Simulation summary

Compound; System; Theory; Remark; Result
*(CH3)3CNH2 → *CH3C(CH2)(CH3)NH2 + *H on CH2CHCH2*-precovered Mo(110), 2.7 CH2CHCH2* nm⁻²; cell cross-section 1.12 nm^2; r2SCAN+rVV10//rev-vdW-DF2; the same calculation in rev-vdW-DF2 missed its lab check on clean surfaces' barriers; "activation energy from the adsorbed reactant 0.62 eV; ΔETS relative to the clean surface (gas-phase reference for both) 0.45 eV"
Cl transfer to the surface (SiHCl3* → SiHCl2* + Cl*) on the Si-terminated Mo3Si(110) slab with a preadsorbed Br layer of 7.4 atoms nm⁻²; cell cross-section 1.35 nm^2; optB88-vdW//rev-vdW-DF2; "the same calculation in rev-vdW-DF2 missed its lab check on clean surfaces' barriers; the barrier may be too high, as the path starts above the reactants' lowest state; the layer rearranges into a higher form than its reference, and a lower one may exist; a lower path may have been missed"; "activation energy from the adsorbed reactant 2.33 eV; transition-state energy referenced to the vapor-phase reactant 1.89 eV"
Al(CH3)2F* → Al(CH3)2* + F* on Al/Ru-terminated RuAl(110); -; optB88-vdW//rev-vdW-DF2; the same calculation in rev-vdW-DF2 missed its lab check; "activation energy from the adsorbed reactant 0.73 eV; transition-state energy referenced to the vapor-phase reactant -1.04 eV"
the reaction SiCl4* → SiCl3* + Cl* on Ru/Si-terminated CsCl-type RuSi(110) precovered with 16.5 Ru per nm²; 0.97 nm² cell; r2SCAN+rVV10//rev-vdW-DF2; "the same calculation in rev-vdW-DF2 missed its lab check on clean surfaces' barriers; the program warned about an electronic state; the saddle is mainly another motion than the bond's breaking; DFT didn't follow the whole path; further bonds break past the saddle"; "activation energy from the adsorbed reactant 0.07 eV; transition-state energy referenced to the vapor-phase reactant -1.04 eV"
elementary step Si3H8* → SiH3SiH2SiH2* + H* on the Ni/Si-terminated NiSi(111) surface precovered by 1.9 Me-amd nm⁻²; 1.54 nm² cell, Me-amd: N,N'-dimethylacetamidinate; rev-vdW-DF2; "this method missed its lab check on clean surfaces' barriers; the layer rearranges into a higher form than its reference, and a lower one may exist; an adsorbed state may be short-lived; it may split as it lands; the search may have missed a lower arrangement of the layer; the saddle is mainly another motion than the bond's breaking; a reactant or product has no intact minimum"; activation energy from the adsorbed reactant 0.31 eV
Si2Cl6* → SiCl2SiCl3* + Cl* on the Si-terminated TaSi2(10-12) surface with 6.5 CH3O/nm² preadsorbed; cell cross-section 1.53 nm^2; rev-vdW-DF2; "this method missed its lab check on clean surfaces' barriers; the surface itself rearranges; the barrier may be too low, as DFT didn't follow the whole path"; "activation energy from the adsorbed reactant 1.25 eV; transition-state energy referenced to the vapor-phase reactant 0.86 eV"
the reaction Ru(C2H5)Cp(CO)2* → Ru(CH3CH)Cp(CO)2* + H* on Ru(10-15) precovered with 8.9 CO per nm²; 1.69 nm² cell; r2SCAN+rVV10//rev-vdW-DF2; "the same calculation in rev-vdW-DF2 missed its lab check on clean surfaces' barriers; the top lies below the separated reactants or products"; activation energy from the adsorbed reactant -0.01 eV
the reaction (EtCp)* → CH3CH2CCHCHCHCH* on Co/Si-terminated CoSi2(110); -; rev-vdW-DF2; this method missed its lab check; activation energy from the adsorbed reactant 0.79 eV
surface step IrO(hfac)* → Ir(hfac)* + O* on Ir(100); hfac: hexafluoroacetylacetonate; r2SCAN+rVV10//rev-vdW-DF2; "the same calculation in rev-vdW-DF2 missed its lab check; the barrier may be far too high, as the path may not begin at the reactant's lowest pose"; activation energy from the adsorbed reactant 0.69 eV
CCHC* → CHC* + C* on C/Rh(111) (C precoverage = 4.0 nm⁻²); cell cross-section 1.01 nm^2; rev-vdW-DF2; "this method missed its lab check on clean surfaces' barriers; the layer rearranges into a higher form than its reference, and a lower one may exist"; "activation energy from the adsorbed reactant 1.44 eV; ETS − E(separately adsorbed products) 0.87 eV; ΔETS relative to the clean surface (gas-phase reference for both) 0.88 eV"
reaction Al(acac)Cl* → AlCl* + acac* on Al-terminated NiAl(100); acac: acetylacetonate; RPBE//rev-vdW-DF2; the saddle has no imaginary mode on a rigid slab; activation energy from the adsorbed reactant 0.77 eV
the reaction Al(N(CH3)2)I2* → AlI2* + N(CH3)2* on Al/Cu-terminated θ-CuAl2(101); -; rev-vdW-DF2; this method missed its lab check; "activation energy from the adsorbed reactant 0.63 eV; transition-state energy referenced to the vapor-phase reactant -1.68 eV"
reaction AlCpI2* → AlI2* + (Cp)* on Al/Cu-terminated η2-CuAl(001) (axes b < c < a); -; RPBE//rev-vdW-DF2; an adsorbate's ring lies on the surface, and has nearly left its metal; activation energy from the adsorbed reactant 1.03 eV
AlH2I(ads) → AlH2(ads) + I(ads) on Al-terminated Ni2Al3(10-11); -; RPBE//rev-vdW-DF2; -; "activation energy from the adsorbed reactant 0.24 eV; transition-state energy referenced to the vapor-phase reactant -1.69 eV"
reaction Zr(cyclo[C(CH3)CHCCHCH])(CH3O)(MeCp)(CH3)* → Zr(CH3O)(MeCp)(CH3)* + cyclo[C(CH3)CHCCHCH]* on Al-terminated D023-ZrAl3(110); -; optB88-vdW//rev-vdW-DF2; the same calculation in rev-vdW-DF2 missed its lab check; activation energy from the adsorbed reactant 0.56 eV
reaction Hf(NH2)CpCl2* → HfCp(NH)Cl2* + H* on Hf/N-terminated HfN(100); -; rev-vdW-DF2; "this method missed its lab check; the barrier may be too low, as DFT didn't follow the whole path"; activation energy from the adsorbed reactant 1.34 eV
the reaction AlH3(N(CH3)3)* → AlH3* + N(CH3)3* on Al/Rh-terminated RhAl(110) precovered with 5.9 Cl per nm²; 1.01 nm² cell; RPBE//rev-vdW-DF2; "the layer rearranges into a higher form than its reference, and a lower one may exist; the barrier may be too high, as the path starts above the reactants' lowest state; only an estimate, as no saddle converged"; activation energy from the adsorbed reactant 1.12 eV
the reaction Ti(CH3)Cl3* → Ti(CH3)Cl2* + Cl* on Al-terminated Al3Ti(110) precovered with 17.1 H per nm²; 1.4 nm² cell; RPBE//rev-vdW-DF2; the search may have missed a lower arrangement of the layer; activation energy from the adsorbed reactant 0.26 eV
loss of one O atom from adsorbed POF3 to the Pt(111) surface, leaving PF3* and O*; -; rev-vdW-DF2; "this method missed its lab check; the barrier may be too low, as DFT didn't follow the whole path"; "activation energy from the adsorbed reactant 0.66 eV; transition-state energy referenced to the vapor-phase reactant 0.36 eV"
SiHCl3* → SiHCl2* + Cl* on the Si-terminated NiSi2(111) surface with 1.7 PF3/nm² preadsorbed; cell cross-section 1.15 nm^2; RPBE//rev-vdW-DF2; "DFT didn't follow the whole path; the reactant is unbound in this method, so this means little"; activation energy from the adsorbed reactant 0.75 eV
reaction Si2Cl6* → 2 SiCl3* on Si-terminated C54-TiSi2(111) precovered with 8.8 Si per nm²; cell cross-section 1.36 nm^2; RPBE//rev-vdW-DF2; "DFT didn't follow the whole path; the reactant is unbound in this method, so this means little"; activation energy from the adsorbed reactant 1.59 eV